Simulation summary

## CuInSn (#186)
r2SCAN results
product of resistivity and electron mean free path along the c direction: 9.984 10⁻¹⁶ Ω m²